Computed values

formula	case	theory	remark	result
reaction Si(SiH$_{3}$)F$_{2}$-SiH$_{3}$ + HF (Si-Si cleavage, aqueous, Si cluster model)	2 additional explicit H₂O, etchant at 1 mol L⁻¹, associative reaction path	PBE0-D3(BJ)/SMD//B3LYP-D4	this method missed its lab check	complexation free energy at 25 °C (reactant complex minus separated reactants) 27.8 kJ/mol; free energy of TS1 (Si–F formation with H transfer) relative to the isolated reactants at 25 °C 34.0 kJ/mol; relative Gibbs energy of the intermediate adduct (25 °C, separated reactants taken as zero) 31.9 kJ/mol; G(TS2) − G(separated reactants) for Si–Si cleavage with H transfer at 25 °C 91.8 kJ/mol; G$_{rel}$ of the product complex (25 °C, reference: infinitely separated reactants) -73.6 kJ/mol
interstitial H near the interface of Al2O3 on 4H-SiC(0001)	4.8 Å into the 4H-SiC from interface 2, the C face, (000-1), of 4H-SiC against Al2O3, bonded to 1 C + 1 Si at charge +1, bonded to 3 Si at charge -1	HISS	one site in one model; the same calculation in HSE06 missed its lab check	ε(+1/-1) − E$_{VBM}$, 4H-SiC 2.13 eV
gas-phase reaction TaCl4(NHEt) → TaCl4(NH2) + C2H4	-	transition-state theory on ωB97M(2)//PBE0-D3(BJ)	not checked against measurements	log10 of the first-order rate coefficient at the high-pressure limit, in s⁻¹, at 200 °C -16.6; log10 of the first-order rate coefficient at the high-pressure limit, in s⁻¹, at 300 °C -11.2; log10 of the first-order rate coefficient at the high-pressure limit, in s⁻¹, at 400 °C -7.4
the reaction Ni(CH2CHCH2)2* → Ni(CH2CHCH2)(CH2CCH2)* + H* on Ni-terminated δ-Ni2Si(100) (axes b < a < c)	-	rev-vdW-DF2	-	length of the breaking C-H bond in the transition state 1.90 Å; imaginary frequency of the transition state (magnitude, rigid slab) 447 cm⁻¹; net Bader charge of the adsorbate at the transition state -0.58 e; E$_{ZPE}$(TS) − E$_{ZPE}$(IS) -0.14 eV